First-principles data

crystal & symmetry & case & functional & remark & surface energy [J/m2] & expt. \\
\hline
Ba$_3$Al$_2$Si$_2$(010) surface & Immm & t$_{film}$ = 10.2 Å & r2SCAN & doubtful: it includes the strain energy of another functional's geometry & 0.8 & - \\
Zn$_2$SiO$_4$(010) surface & Pbam & t$_{film}$ = 4.7 Å & PBEsol & - & 1.1 & - \\
Cu(111) surface & Fm$\bar{3}$m & t$_{film}$ = 12.6 Å & revPBE & doubtful: it includes the strain energy of another functional's geometry & 1.1 & Cu (Fm-3m): mean surface energy 1.7 J/m² (approximate, solid-vapour) \\
GeSiO4 & P-421m & (100) surface, 8.6 Å film & vdW-DF-C09 & doubtful: it includes the strain energy of another functional's geometry & 1.5 & - \\
Ti$_4$CN(100) surface & Cmmm & t$_{film}$ = 10.6 Å & PET-MAD-S 1.6 (machine-learned potential) & - & 2.7 & - \\
ordered Cd$_{0.8}$Hg$_{0.2}$S(11$\bar{2}$0) surface & R3m & t$_{film}$ = 8.4 Å & LDA & doubtful: it includes the strain energy of another functional's geometry & 0.5 & - \\
TiSnSe$_4$(110) surface & Imma & t$_{film}$ = 5.2 Å & PBE & doubtful: it includes the strain energy of another functional's geometry & 0.2 & - \\
ordered InP$_{0.5}$Sb$_{0.5}$(11$\bar{2}$0) surface & P3m1 & t$_{film}$ = 13.3 Å & r2SCAN & doubtful: it includes the strain energy of another functional's geometry & 0.4 & - \\
wurtzite GaP & P63mc & (11-20) surface, 7.8 Å film & PBEsol & doubtful: it includes the strain energy of another functional's geometry & 0.8 & GaP (F-43m): surface energy 0.94 J/m² ((110) face, fracture energy, fracture experiments) \\
2H-ZnS(11$\bar{2}$0) surface & - & t$_{film}$ = 3.8 Å & PBE & - & 0.3 & - \\
MgSiO$_3$(100) surface & C2/m & t$_{film}$ = 6.3 Å & LAK & doubtful: it includes the strain energy of another functional's geometry & 0.4 & - \\
ordered PdTe$_{0.5}$Se$_{1.5}$(100) surface & P2$_1$ & t$_{film}$ = 18.2 Å & r2SCAN & doubtful: it includes the strain energy of another functional's geometry & 0.5 & - \\
TiTaAlC(11$\bar{2}$0) surface & P6$_3$mc & t$_{film}$ = 6.1 Å & PET-MAD-S 1.6 (machine-learned potential) & - & 2.8 & - \\
rock-salt CaO(001) surface & Fm$\bar{3}$m & t$_{film}$ = 11.9 Å & SevenNet-0 (machine-learned potential) & - & 0.6 & CaO (Fm-3m): mean surface energy 1.31 J/m² (296 K, total surface energy, heat of solution) \\
Cd$_3$F$_2$Br$_4$(100) surface & I4/mmm & t$_{film}$ = 16.2 Å & SevenNet-l3i5+D3(BJ) (machine-learned potential) & - & 0.2 & - \\
NbWGeSi$_3$(010) surface & Amm2 & t$_{film}$ = 9.2 Å & MACE-MPA-0 (machine-learned potential) & - & 1.6 & - \\
hcp La(0001) surface & P6$_3$/mmc & t$_{film}$ = 6.0 Å & r²SCAN+D3(BJ) & doubtful: it includes the strain energy of another functional's geometry & 0.8 & - \\
rhombohedral Sb(0001) surface & - & t$_{film}$ = 18.4 Å & LDA & doubtful: it includes the strain energy of another functional's geometry & 0.3 & - \\
zinc-blende InSb & F-43m & (110) surface, 9.4 Å film & PET-OMat-S+D3(BJ) (machine-learned potential) & - & 0.5 & - \\
In$_2$NP(110) surface & Pmc2$_1$ & t$_{film}$ = 6.6 Å & PBEsol & - & 0.7 & - \\
D022-ordered CrNi$_3$(100) surface & - & t$_{film}$ = 5.2 Å & PET-OMat-S (machine-learned potential) & not the ground state & 2.6 & - \\
Cd$_2$PCl(11$\bar{2}$0) surface & R3m & t$_{film}$ = 4.3 Å & WC & doubtful: it includes the strain energy of another functional's geometry & 0.3 & - \\
LiFeAs(100) surface & P4/nmm & t$_{film}$ = 7.5 Å & PBEsol & doubtful & 1.6 & - \\
Al & Fm-3m & (111) surface, 7.0 Å film & r2SCAN & - & 0.9 & Al (fcc, Fm-3m): mean surface energy 1.1 J/m² \\